Computed values

Rh2PdZn9 in P4/mmm was studied in DFT-r2SCAN, where its Rh 4d orbital occupancy per atom equals 8.9, its band center ε_4d − EF of occupied Rh states equals -2.55 eV, its Pd 4d orbital occupancy per atom equals 9.6, its band center ε_4d − EF of occupied Pd states equals -3.53 eV, its Zn 3d orbital occupancy per atom equals 10 and its band center ε_3d − EF of occupied Zn states equals -7.75 eV.
Mg2Pd4Pt3 in C2/m was studied in DFT-r2SCAN, where its CIELAB lightness L* equals 83, its color coordinate a* equals 0.00, its b* coordinate in CIELAB colour space equals 3 and its C* equals 3.
Within r²SCAN+rVV10, Mg3Si4O10(OH)2 in P-1 is found to have a H 1s orbital occupancy per atom of 0.3, an occupied H 1s band center relative to the valence band maximum of -5.02 eV, a Si 3p orbital occupancy per atom of 0.9, an occupied Si 3p band center relative to the valence band maximum of -4.33 eV, an O 2p orbital occupancy per atom of 5.3 and an occupied O 2p band center relative to the valence band maximum of -2.35 eV.
Cs2CeO3 in Cmc21 was studied in DFT-HSE06, where its theoretical minimum vertical gap between the valence and conduction bands equals 4.05 eV, its theoretical energy gap including spin-orbit interaction equals 3.92 eV and its theoretical min. direct gap (incl. SOC) equals 3.96 eV.
Sc2H in Pna2_1 was studied in DFT-r2SCAN, where its Sc-3d N(EF) per eV per Sc atom equals 0.80 and its H-1s N(EF) per eV per H atom equals 0.010.
LiCu2TaSe4 in P-42m was studied in r²SCAN+rVV10, where its electron band mass equals 0.97 m_0.
Li7PaO6 in P1 was studied in DFT-r2SCAN, where its electric field gradient Vzz at Pa equals 25.9 ×10²¹ V/m² and its EFG asymmetry parameter η at the Pa site equals 0.63.
CaAu2InGa in P4/nmm was studied in DFT-r2SCAN, where its mean atomic volume equals 22.1 A^3/atom.
Within DFT-r2SCAN, Pt4Au2Si7 in C2/m is found to have a free-carrier plasma energy without interband screening of 3.67 eV, a lowest unscreened intraband plasma energy over electric-field directions of 1.57 eV, a lowest-energy plasmon of 19.07 eV, a solar-weighted absorptance of an optically thick sample of 44 %, a visible light transmittance of a 10 nm film of 25 % and a spectral width of the hyperbolic regime of 0.27 eV.
CaZn3 in R-3m was studied in DFT-r2SCAN, where its interband part of Im ε(ω) at a photon energy of 0.5 eV equals 106, its interband part of Im ε(ω) at a photon energy of 0.75 eV equals 62, its interband part of Im ε(ω) at a photon energy of 1 eV equals 41, its interband part of Im ε(ω) at a photon energy of 1.25 eV equals 33, its interband part of Im ε(ω) at a photon energy of 1.5 eV equals 27 and its interband part of Im ε(ω) at a photon energy of 2 eV equals 12.
Within DFT-r2SCAN, HfNi9Sn2 in P4/mmm is found to have an interband part of Im ε(ω) at a photon energy of 0.5 eV of 35, an interband part of Im ε(ω) at a photon energy of 0.75 eV of 52, an interband part of Im ε(ω) at a photon energy of 1 eV of 71, an interband part of Im ε(ω) at a photon energy of 1.25 eV of 54, an interband part of Im ε(ω) at a photon energy of 1.5 eV of 49 and an interband part of Im ε(ω) at a photon energy of 2 eV of 23.
Sr2ZnSb2 in Ibam was studied in r²SCAN+rVV10, where its elastic modulus c44 equals 17.5 GPa, its elastic modulus c55 equals 25.0 GPa and its elastic modulus c66 equals 21.4 GPa.
C12H19NOZn in P-1 was studied in r²SCAN+rVV10, where its mean atomic volume equals 8.5 A^3/atom.
InPuCl4 in C2/c was studied in r²SCAN+rVV10, where its mean atomic volume equals 30.4 A^3/atom.
Within DFT-r2SCAN, BaLaSn in I4/mmm is found to have a mean atomic volume of 40.4 A^3/atom.
ScAu2In in P4/mmm was studied in DFT-r2SCAN, where its volume-normalised absorption cross-section of a small spherical particle in water over 400–700 nm equals 19 μm²/μm³ and its volume-normalised absorption cross-section of a small spherical particle in water over 700–1350 nm equals 3.6 μm²/μm³.
Sr2GeBr6 in P2_1/c was studied in r²SCAN+rVV10, where its Ge 4s orbital occupancy per atom equals 2.0, its occupied Ge 4s band center relative to the valence band maximum equals -5.96 eV, its Ge 4p orbital occupancy per atom equals 1.7, its Br 4p orbital occupancy per atom equals 5.6 and its occupied Br 4p band center relative to the valence band maximum equals -2.26 eV.
AgMnSnSe4 in Imma was studied in DFT-r2SCAN, where its formation enthalpy equals -0.49 eV per atom.
Within DFT-r2SCAN, La8AgZn2 in C2/m is found to have a Zn 3d orbital occupancy per atom of 9.9 and a band center ε_3d − EF of occupied Zn states of -7.06 eV.
Ag2CuHgCl6 in P1 was studied in r²SCAN+rVV10 shifted to the HSE06 gap, where its theoretical absorption onset relative to the band gap equals 0.11 eV, its E_onset (direct absorption, α = 10/μm) equals 2.23 eV, its direct absorption coefficient at 589 nm equals 0.00 per μm and its theoretical maximum power conversion efficiency of a 0.5 μm thick solar cell from direct absorption equals 18.1 %.
Within DFT-r2SCAN, NbVMn2 in P4/mmm is found to have an avg. Bader charge (Nb) of 0.49 e, an avg. Bader charge (V) of 0.58 e and an avg. Bader charge (Mn) of -0.54 e.
Sr2Au4Ga3Sb in P-4m2 was studied in DFT-r2SCAN, where its volume-normalised absorption cross-section of a small spherical particle in water over 400–700 nm equals 23 μm²/μm³ and its volume-normalised absorption cross-section of a small spherical particle in water over 700–1350 nm equals 4.9 μm²/μm³.
Within r²SCAN+U, RbU2O5F in P4/mmm is found to have a formation enthalpy of -3.33 eV per atom.
Within DFT-r2SCAN, K3ZnF5 in I4/mcm is found to have an electron effective mass mn* (density of states) of 0.63 m_0, an effective density of states at the conduction band edge at 300 K of 1.2e+19 cm⁻³, an energy distance from the lowest conduction band to the next of 1.85 eV, a hole effective mass mp* of 7.1 m_0, a density of states effective mass of holes of 23 m_0 and an effective density of states for holes at T = 300 K of 2.8e+21 cm⁻³.